reaction Mo((CH3)3CN)2(N(CH3)2)2* → Mo((CH3)3CN)(N(CH3)2)2* + (CH3)3CN* on Mo(110) precovered with 9.1 O per nm², supercell area of 1.75 nm² / optB88-vdW//rev-vdW-DF2 (remark: the same calculation in rev-vdW-DF2 missed its lab check on clean surfaces' barriers) / reverse activation barrier from the separately adsorbed products 2.66 eV / transition-state energy relative to the gas-phase reactant -2.68 eV